{"compound": "Ag4Au5Zn", "space_group": "P2/m, No. 10", "method": "DFT-r2SCAN", "cell length a [angstrom]": 7.143, "unit-cell edge length b [angstrom]": 2.898, "lattice parameter c [angstrom]": 8.464, "crystal density [g/cm3]": 14.41, "mean nearest-neighbor separation [angstrom]": 2.798, "lattice parameter β (conventional cell) [°]": 103.1}
{"compound": "Ta2Co2AlSb", "space_group": "I-42d", "method": "DFT-HSE06", "cell length a [angstrom]": 5.784, "lattice parameter c [angstrom]": 11.56, "crystal density [g/cm3]": 10.79, "mean nearest-neighbor separation [angstrom]": 2.468}
{"compound": "Ru7Pt", "space_group": "Fmm2, No. 42", "system": "uniaxial strain ∥ [010]: -1%", "method": "DFT-r2SCAN", "cell length a [angstrom]": 5.445, "unit-cell edge length b [angstrom]": 8.513, "lattice parameter c [angstrom]": 9.439, "crystal density [g/cm3]": 13.70, "mean nearest-neighbor separation [angstrom]": 2.632, "smallest first-neighbour distance of ruthenium [angstrom]": 2.626}
{"compound": "Ti4PtNiAl6", "space_group": "Imm2", "system": "+1% biaxial strain in the (001) plane", "method": "DFT-r2SCAN", "cell length a [angstrom]": 3.926, "unit-cell edge length b [angstrom]": 3.945, "lattice parameter c [angstrom]": 23.58, "crystal density [g/cm3]": 5.520, "mean nearest-neighbor separation [angstrom]": 2.720, "smallest first-neighbour distance of titanium [angstrom]": 2.684}
{"compound": "Fe2PdMn6", "space_group": "C2/m", "method": "DFT-PBEsol", "remark": "not the ground state; doubtful", "cell length a [angstrom]": 7.914, "unit-cell edge length b [angstrom]": 3.491, "lattice parameter c [angstrom]": 7.567, "crystal density [g/cm3]": 9.206, "mean nearest-neighbor separation [angstrom]": 2.409, "lattice parameter β (conventional cell) [°]": 109.1}
{"compound": "SnGe3S4", "space_group": "Pmmm", "method": "DFT-PBEsol", "cell length a [angstrom]": 3.842, "unit-cell edge length b [angstrom]": 5.456, "lattice parameter c [angstrom]": 7.719, "crystal density [g/cm3]": 4.770, "mean nearest-neighbor separation [angstrom]": 2.685}
{"compound": "Zr2TiPtSe8", "space_group": "P2/m, No. 10", "system": "under 1 GPa pressure", "method": "r2SCAN+D3(BJ)", "cell length a [angstrom]": 6.250, "unit-cell edge length b [angstrom]": 3.696, "lattice parameter c [angstrom]": 11.91, "crystal density [g/cm3]": 6.382, "mean nearest-neighbor separation [angstrom]": 2.574, "smallest first-neighbour distance of zirconium [angstrom]": 2.637}
{"compound": "PrAgAl3", "space_group": "I4mm, No. 107", "method": "DFT-PBEsol", "cell length a [angstrom]": 4.256, "lattice parameter c [angstrom]": 11.06, "crystal density [g/cm3]": 5.466, "mean nearest-neighbor separation [angstrom]": 2.653}
{"compound": "TcPdO4", "space_group": "P21/c, No. 14", "system": "biaxial ε∥ = +3%, (001) plane", "method": "DFT-r2SCAN", "cell length a [angstrom]": 5.731, "unit-cell edge length b [angstrom]": 4.681, "lattice parameter c [angstrom]": 5.497, "crystal density [g/cm3]": 6.584, "mean nearest-neighbor separation [angstrom]": 1.924, "smallest first-neighbour distance of oxygen [angstrom]": 1.897}
{"compound": "YRu", "space_group": "Pm-3m, No. 221", "method": "DFT-r2SCAN", "cell length a [angstrom]": 3.392, "crystal density [g/cm3]": 8.080, "mean nearest-neighbor separation [angstrom]": 2.938, "d_min(Ru–any atom) [angstrom]": 2.938}
{"compound": "WTiSn2Se8", "space_group": "C2/m, No. 12", "system": "biaxial ε∥ = +1%, (001) plane", "method": "DFT-r2SCAN", "cell length a [angstrom]": 13.20, "unit-cell edge length b [angstrom]": 7.902, "lattice parameter c [angstrom]": 7.185, "crystal density [g/cm3]": 5.839, "mean nearest-neighbor separation [angstrom]": 2.584, "smallest first-neighbour distance of tin [angstrom]": 2.751}
{"compound": "MgCdZn2S4", "space_group": "I-42m, No. 121", "system": "biaxial ε∥ = +2.25%, (001) plane", "method": "DFT-HSE06", "cell length a [angstrom]": 5.701, "lattice parameter c [angstrom]": 10.96, "crystal density [g/cm3]": 3.691, "mean nearest-neighbor separation [angstrom]": 2.411, "smallest first-neighbour distance of sulfur [angstrom]": 2.384, "longest S–neighbour distance in the first coordination sphere [angstrom]": 2.542}